First-principles data

Compound  Space group  System  Theory  Remark  Result
InAlGaP3  Cm, monoclinic  -  GFN1-xTB (tight binding)  -  cell volume per atom 23.7 Å³/atom
ordered Ba0.5Sr5.5TiO8  Pmmm, orthorhombic  -  HSE06  -  cell parameter a 7.066 angstrom; b lattice parameter 7.155 angstrom; cell parameter along the c axis 10.08 angstrom
dicobalt diphosphate  P21/c, monoclinic  (010) facet, t_film = 4.8 Å  HSE06  not the ground state  maximum site-projected spin moment 2.682 μB
ordered Mg0.25Hg0.25Zn0.5S  I-42m, tetragonal  Cu_Hg, 1 of 4 replaced  PBEsol  -  substitution energy 0.58 eV
Sr4RuO6  R-3c  -  PBEsol  -  average DOS within approximately ±0.4 eV of the Fermi level 0.314 states/eV per atom; near-EF spin polarization -84.51 %; maximum site-projected spin moment 1.060 μB
RbCl3  P-1, triclinic  (100) facet, t_film = 16.5 Å  r2SCAN  -  mean nearest-neighbor separation 2.548 angstrom; slab thickness between the outermost nuclei 15.28 angstrom; shortest interatomic distance 2.268 angstrom
Hf2NbGe  P4/mmm, tetragonal  -  PBEsol  -  θD from elastic constants 272.6 K
Ta2BP  P63/mmc, hexagonal  v_P (q = 0), 32 atoms per supercell, pure elements as reference  r2SCAN-L  doubtful: it includes the strain energy of another functional's geometry  E_f 3.53 eV